Computed values

Crystal  Method  Remark  Bond dissociation energy at 0 K [eV]
the gas-phase dissociation MnMe(CO) → MnMe + CO  PBE0-D3(BJ)//ωB97X-D3(BJ)  not checked against measurements; a structure keeps a stray imaginary mode; a ground state's spin is unsure  0.92
gas-phase dissociation InMe2Cl → InMeCl + CH3  r2SCAN-D4//ωB97X-D3(BJ)  not checked against measurements  2.37
Ir(CO)4 + SiH3 dissociation channel of the isolated Ir(SiH3)(CO)4 molecule  ωB97M-V//ωB97X-D3(BJ)  not checked against measurements  3.02
gas-phase dissociation Hf(vinyl)Cl3 → HfCl3 + C2H3  ωB97M-V//ωB97X-D3(BJ)  not checked against measurements  3.75
the gas-phase dissociation ZrF3(NMe2) → ZrF3 + NMe2  B2GP-PLYP-D3(BJ)//ωB97X-D3(BJ)  not checked against measurements  3.96
the gas-phase dissociation In(NEtMe)2 → In(NEtMe) + NEtMe  r2SCAN-D4//ωB97X-D3(BJ)  not checked against measurements  0.68
the gas-phase dissociation Ru(CO)2(PF3) → Ru(CO)2 + PF3  r2SCAN-D4//ωB97X-D3(BJ)  not checked against measurements  1.74
gas-phase dissociation W(vinyl)Cl5 → WCl5 + C2H3  PBE0-D3(BJ)//ωB97X-D3(BJ)  not checked against measurements  1.41